gallium arsenide (GaAs) [F-43m], Cr substituting for Ga at the As core of a 30° Shockley partial, Burgers vector 1/6⟨112⟩, line along ⟨110⟩, glide plane (111), core structure: glide set, with its core atoms paired along the line, one defect per 16.0 Å of line by HSE06 on r2SCAN geometries (remark: the same calculation in r2SCAN missed its lab check in Si; includes the potential of a charged line, which depends on the cell) => binding energy to the dislocation (positive = attractive) at a Fermi level 0.12 eV above the VBM 0.71 eV, binding energy to the dislocation (positive = attractive) at a Fermi level 0.93 eV above the VBM 1.14 eV
aqueous oxidation of the Si-Si bond of SiH(OH)-SiH2 in the ring SiH(OH)(SiH2)3 (a cluster model of amorphous silicon) by HO2⁻, 3 additional explicit water molecules, 1 M etchant, stepwise oxidation by ωB97M-V/C-PCM//B3LYP-D4 (remark: this method missed its lab check; the change with temperature is unreliable) => log10(k_Eyring/s⁻¹) per bond at 80 °C with 1 mol/L etchant 9.2
gallium and tantalum co-doped ZrO2, antipolar orthorhombic phase (Pbca), at 12.5% and 12.5% of cation sites, respectively, zero external stress, random alloy modelled by one Zr24Ga4Ta4O64 SQS by r2SCAN+rVV10 (remark: not checked against measurements) => energy above the polar orthorhombic phase (Pca2_1) 17.0 meV per formula unit
O2 adsorbed on the chlorine-terminated Si0.5Ge0.5(100) surface with a (2×1) dimer reconstruction and a single Cl on each dimer atom, molecular adsorption, coverage 0.82 nm⁻² by ωB97M-V//r2SCAN+rVV10 (remark: not checked against measurements; one random arrangement of the alloy; at best metastable, as a reacted form is lower in r2SCAN+rVV10; a bond of the surface opens) => ΔE_ads (negative means binding) -0.90 eV
O-covered Ge(100) at 6.3 O atoms/nm², starting from the clean p(2×2) buckled-dimer surface, reaction H2O(g) → O(surface) + H2(g), 1.28 nm² surface cell by HSE06//r2SCAN+rVV10 (remark: r2SCAN+rVV10 missed its lab check on metals; a rebuilt layer, which a real surface needn't reach) => ΔE_r averaged over coverage from 0 to this value 0.02 eV
CH3CH(CH3)NCHCO_ads on nickel (111) by optB88-vdW//rev-vdW-DF2 (remark: the same calculation in rev-vdW-DF2 missed its lab check) => reaction energy of formation from gaseous CH4, NH3, H2O and H2 4.29 eV
F-doped amorphous In-Zn-O (one F_O, In:Zn = 2:1), O site with Zn–O = 1.98 Å and In–O = 2.12, 2.12, 2.59 Å before defect formation by DD-PBE0 (remark: a learned potential made the glass; not checked against measurements; one site in one model) => reaction energy E_r for occupying the vacant O site from ½F2 (charge state going from 0 to +1, electron chemical potential at the CBM, negative if downhill) -5.61 eV, reaction energy E_r for occupying the vacant O site from ½F2 (charge state going from +2 to +1, electron chemical potential at the CBM, negative if downhill) -4.58 eV
Pca2_1 HfO2 (001) slab in vacuum (8 cation layers), polar axis c, each side gains 2 H2O for every 26 Å² cell, face names follow the film's polarization when cut by r2SCAN+rVV10 (remark: not checked against measurements; the film left that phase as it relaxed, and what it became depends on the search; sensitive to the arrangement of H) => E_vac at the face with positive polarisation charge referenced to E_vac at the face with negative polarisation charge -0.45 eV
pristine TiN (100) facet, C atom (bonded to 2 H, C and Al; one of 2 alike) of intact adsorbed AlEt3, coverage = 0.86/nm2 by r2SCAN ΔSCF on r2SCAN+rVV10 geometries (remark: not checked against measurements; the hole is probably overscreened in this small cell) => core-level C 1s binding-energy shift (relative to C bonded to 2 H, C and Al in gaseous AlEt3, after adding the adsorbate-free surface's work function) -2.09 eV, final-state (screening) part of the C 1s shift (relative to C bonded to 2 H, C and Al in gaseous AlEt3, after adding the adsorbate-free surface's work function) -1.92 eV
gaseous c-C3H6, name: cyclopropane by ωB97X-D3(BJ) => bond distance d(C–H) 1.083 Å, C–C bond distance 1.502 Å
reaction Ru(Me-amd)2(CO)2* + H* → Ru(Me-amd)(CO)2* + HMe-amd* on Ru(0001) precovered with 5.0 H per nm², 1.59 nm² cell, HMe-amd: N,N'-dimethylacetamidine, Me-amd: N,N'-dimethylacetamidinate by RPBE//rev-vdW-DF2 (remark: the saddle has no imaginary mode on a rigid slab; the search may have missed a lower arrangement of the layer; the barrier may be too low, as DFT didn't follow the whole path; DFT didn't follow the whole path) => energy barrier measured from the isolated adsorbed reactants 0.52 eV
a shorted capacitor of tetragonal (P4mm) KNbO3 (001) between MoO2-ended SrMoO3(001) electrodes, 17 cation planes thick, ending in KO, cubic perovskite SrMoO3 strained to fit the film, abrupt single-domain model by HSE06 band edges on the r2SCAN+rVV10 line-up (remark: this method missed its lab check; sensitive to the k-mesh; carriers spilled into the film in r2SCAN+rVV10, so barriers and fields reflect a pinned band edge, not the interface) => n-type Schottky barrier with polarisation pointing away from the interface 0.26 eV, electron SBH at the interface on the head side of the polarization vector -0.22 eV, φ_Bp at the interface where P points from the electrode into the film 2.65 eV, Schottky barrier for holes Φ_Bp (P toward the contact) 3.12 eV
silicon (Si) [Fd-3m], (111)[11-2] shear with a fixed superimposed hydrostatic pressure of 8 GPa, other stresses relaxed to their hydrostatic values, stress and strain in excess of the hydrostatic preload by HSE06 on r2SCAN geometries (remark: not checked against measurements; a rough estimate, from a coarse k-mesh) => theoretical shear strength estimated at the r2SCAN peak-stress strain 8.55 GPa
Mg2Cu3Si [P63/mmc], r2SCAN structure by LAK + Boltzmann transport with a constant relaxation time (remark: the same calculation in r2SCAN missed its lab check on Hall coefficients for a constant mean free path; so anisotropic that a polycrystal's value can lie far from the mean) => low-field ordinary Hall constant at 295 K for a field applied along the a direction (positive if hole-like) 1.46 ×10⁻¹⁰ m³/C, low-field ordinary Hall coeff. (295 K, B ∥ c, n-type negative) 0.875 ×10⁻¹⁰ m³/C, directional mean of the ordinary Hall coefficient for ω_cτ ≪ 1 at 295 K (R_H < 0 for electrons) 1.27 ×10⁻¹⁰ m³/C
low-density amorphous structure of InGaZnO4 at 5.24 grams per cubic centimetre, O atom (bonded to 1 In, 1 Ga and 1 Zn; 3.11 Å from the defect) at an O vacancy (charge 0; the missing O was bonded to 2 Ga and 2 Zn; nearest metals Ga at 1.5 Å, Ga at 1.6 Å, Zn at 2.5 Å, Zn at 3.3 Å and Zn at 3.6 Å) by r²SCAN (remark: such values missed their lab check; a learned potential made the glass) => ¹⁷O quadrupole coupling C_Q (eQV_zz/h) -5.66 MHz, electric-field-gradient (EFG) asymmetry η 0.77
Mo(PhEt)2 adsorbed on Mo(110) precovered with 9.1 H per nm², 1.75 nm² cell, PhEt: ethylbenzene by rev-vdW-DF2 => net adsorbate charge (Bader partitioning of the electron density) -0.56 e, ΔΦ_ads -1.08 eV, highest unscaled harmonic adsorbate frequency ω_max 3099 cm^-1
a single Ir adatom on Ir(111) with Ni in a quarter of its top layer by transition-state theory on r2SCAN+rVV10 with PBEsol's prefactor (remark: not checked against measurements; the slab's magnetism may be an artefact; the added element's arrangement is assumed) => single-path hopping rate in the most favorable direction at 25 °C 86 s⁻¹, single-path hopping rate in the most favorable direction at 100 °C 11000 s⁻¹, single-path hopping rate in the most favorable direction at 250 °C 2.9e+06 s⁻¹, single-path hopping rate in the most favorable direction at 400 °C 6.3e+07 s⁻¹
(N, F) co-doped rutile TiO2 with 1 N and 1 F on O sites in 16 formula units, lowest arrangement found, stress-free, space group Fmm2, the ideal rutile cell's axes a ≤ b by GGA-PBEsol (remark: the same calculation in r2SCAN+rVV10 missed its lab check; functionals disagree on how polar it is; the cell is polar, so this may be a frozen ferroelectric's response; undoped rutile TiO2 comes out much too soft) => ω_soft (E ∥ a) 76 cm^-1, soft-mode frequency ω_s in the b direction 76 cm^-1, c-axis soft-mode frequency 37 cm^-1, fractional soft-mode contribution to ε_ion along a 0.14, soft-mode share of the b-axis lattice permittivity 0.14, soft-mode fraction of the ionic dielectric tensor component ε_ion,cc 0.73
alpha-alumina, Pt_Al center, direction-averaged, q = +1, n_def = 1e20 cm⁻³, carrier-phonon scattering not included by PBEsol (partly with r2SCAN force constants) + T-matrix and Boltzmann transport (remark: the same calculation in r2SCAN missed its lab check on dopants that give free carriers; the defect's scattering is probably a little low) => lattice contribution to the thermal conductivity at 200 K 36.1 W/m-K, lattice contribution to the thermal conductivity at 400 K 18.5 W/m-K, lattice contribution to the thermal conductivity at 600 K 13.0 W/m-K
P42/nmc-phase ZrO2 whose cation sites are 6.25% Sr and whose O sites are 3.12% vacant, the vacancies compensating the dopant, epitaxially strained to the (111) plane of the polar phase at -2% biaxial strain, in its own lowest-energy orientation, single Zr30Sr2O62 SQS by r²SCAN (remark: not checked against measurements; the tetragonal cell is distorted, and is tetragonal only on average) => calculated VBM–CBM gap (counting any defect levels) 4.39 eV
P42/nmc-phase ZrO2 whose cation sites are 6.25% Er and whose O sites are 1.56% vacant, the vacancies compensating the dopant, zero external stress, random alloy modelled by one Zr30Er2O63 SQS by HSE06 (remark: not checked against measurements; 4f levels left out) => calculated VBM–CBM gap (counting any defect levels) 5.68 eV
the aqueous equilibrium [Mo(NH3)(H2O)5]³⁺ ⇌ [Mo(NH3)(OH)(H2O)4]²⁺ + H⁺ by r2SCAN-D4/SMD//B3LYP-D4 with no outer waters and a literature proton hydration energy (remark: the same calculation in ωB97M-V/SMD missed its lab check; the method's mean absolute error on like measurements is 4.0 log units) => ionisation constant pKa at 25 °C -1.2
PtI2* -> PtI* + I* on PtSi(011) with Si termination, in the b < a < c setting by rev-vdW-DF2 (remark: this method missed its lab check) => E_TS − E_IS, with the adsorbed reactant as initial state 0.23 eV
SnO2 (P42/mnm) with Sb on 3.12% of the Sn sites (8.6×10²⁰ cm⁻³), periodic array of neutral dopants, at the undoped r2SCAN lattice, no spin-orbit coupling by LAK on r2SCAN geometries (remark: not checked against measurements) => E_F relative to the CB edge (undoped host, equal number of excess electrons, jellium countercharge) 1.076 eV
Sb on In's site in free-standing monolayer InSe by HSE06 (remark: such sites, shapes and spins missed their lab check) => net spin polarization N_↑ − N_↓ in the +2 charge state 0.0 μB, Sb–Se bond length to the nearest neighbor (q = +2) 2.56 Å, Bader partial charge on the Sb atom, cell charge +2 0.81 e, net spin polarization N_↑ − N_↓ in the +1 charge state 1 μB, Sb–Se bond length to the nearest neighbor (q = +1) 2.59 Å, Bader partial charge on the Sb atom, cell charge +1 0.69 e
amorphous SiO2 with 4.1×10¹⁴ OH/cm², reaction O-H* + SiMe2(nBu)(NMe2) → O-SiMe2(nBu)* + HNMe2 (SiMe2(nBu)(NMe2) = butyl(dimethylamino)dimethylsilane), 1.45 nm² supercell by r2SCAN+rVV10 (remark: one patch of a glass that a learned potential made; the slab has a lower form) => product-state length of the newly formed Si–O bond 1.69 Å, product-state length of the newly formed H–O bond 0.98 Å
SnNi2Hf2 [P4_2/mnm] by r²SCAN => a 7.018 Å, cell parameter along the c axis 6.744 Å; vs measured: a = 7.031, c = 6.761 Å (single crystal, X-ray diffraction)
clean tungsten (110) surface, tetrakis(dimethylamido)hafnium adsorbed on a full inhibitor layer of 2,2,6,6-tetramethyl-3,5-heptanedione (enol) (bound by Hthd → C11H19O2* + ½ H2; 1.3 per nm²), less one molecule per cell,, 1.48 nm² supercell by optB88-vdW//r2SCAN+rVV10 (remark: not checked against measurements) => adsorption energy for molecular (undissociated) adsorption, negative if favourable -2.79 eV
gas-phase reaction InMe2(dmae) → InMe2 + dmae, dmae: 2-dimethylaminoethoxo by ωB97M-V//PBE0-D3(BJ) (remark: not checked against measurements) => BDE_298 397.8 kJ/mol, reaction Gibbs energy, Δ_rG, at T = 298 K and p = 1 bar 336 kJ/mol, reaction Gibbs energy, Δ_rG, at T = 500 K and p = 1 bar 292 kJ/mol, reaction Gibbs energy, Δ_rG, at T = 700 K and p = 1 bar 250 kJ/mol
(CH3)3CNH2 adsorbed on N-terminated ε-TaN(10-11) by detailed balance with unit sticking on RPBE//rev-vdW-DF2 (remark: the same calculation in rev-vdW-DF2 missed its lab check on binding energies) => desorption rate constant at 200 °C, log10(k/s⁻¹) 7.1, desorption rate constant at 300 °C, log10(k/s⁻¹) 8.8, desorption rate constant at 400 °C, log10(k/s⁻¹) 10.0
chlorine adatom layer on the RuAl(110) surface exposing both aluminum and ruthenium, surface cell area 1.01 nm² by rev-vdW-DF2 => WF at 5.9 per nm² 5.07 eV, mean Bader charge per adsorbate at 5.9 per nm² -0.61 e, WF at 7.9 per nm² 5.02 eV, mean Bader charge per adsorbate at 7.9 per nm² -0.61 e, WF at 9.9 per nm² 5.41 eV, mean Bader charge per adsorbate at 9.9 per nm² -0.59 e
gas-phase dissociative electron attachment e⁻ + LaH(NHMe)2 → La(NHMe)2⁻ + H by r2SCAN-D4//ωB97X-D3(BJ) (remark: not checked against measurements) => 0 K thermochemical limit for the reaction 2.26 eV